Q: What does harmonic transition-state theory on rev-vdW-DF2 give for *Mo(CO) → *Mo + *CO on Mo(321) (remark: this method missed its lab check on barriers)?
A: The log10 of the forward rate constant in s⁻¹ (200 °C) is 8.0, the log10 of the forward rate constant in s⁻¹ (300 °C) is 9.0, the log10 of the forward rate constant in s⁻¹ (400 °C) is 9.6 and the log10 of the backward rate constant in s⁻¹ (300 °C, per site at unit coverages) is 10.2.